Computed values

According to r2SCAN+D4, ordered GeSe0.875S0.125 [P-1, triclinic] has a net magnetic moment of 0.0 μB/atom. At the Meep, on r2SCAN+U level, fingerite (Cu11V6O26) (gap: own, wavelength: 248, period: 100, width: 30, height: 150) shows a wire-grid extinction ratio at 248 nm of 25.5 dB and a wire-grid transmittance at 248 nm of 48 %. At the HSE level, Te2O5 [P21] shows a lattice thermal conductivity along a at 300 K by the Boltzmann equation in HSE06 of 6.85 W/(m K), a lattice thermal conductivity along b at 300 K by the Boltzmann equation in HSE06 of 8.66 W/(m K), a lattice thermal conductivity along c at 300 K by the Boltzmann equation in HSE06 of 3.11 W/(m K), a free path beyond which half of the heat is carried at 300 K by the Boltzmann equation in HSE06 of 38.2 nm, a mean lattice thermal conductivity with one isotope of each element at 300 K by the Boltzmann equation in HSE06 of 6.15 W/(m K) and a share of the heat-carrying phonons' scattering that is by four-phonon collisions at 300 K by the Boltzmann equation in HSE06 of 10.6 %. At the r²SCAN level, Y3InO6 [R-3, rhombohedral] shows a lattice thermal conductivity along a at 300 K by the Boltzmann equation in r2SCAN of 12.54 W/(m K), a lattice thermal conductivity along b at 300 K by the Boltzmann equation in r2SCAN of 12.54 W/(m K), a lattice thermal conductivity along c at 300 K by the Boltzmann equation in r2SCAN of 11.77 W/(m K), a free path beyond which half of the heat is carried at 300 K by the Boltzmann equation in r2SCAN of 98.6 nm, a mean lattice thermal conductivity with one isotope of each element at 300 K by the Boltzmann equation in r2SCAN of 12.29 W/(m K) and a share of the heat-carrying phonons' scattering that is by four-phonon collisions at 300 K by the Boltzmann equation in r2SCAN of 2.6 %.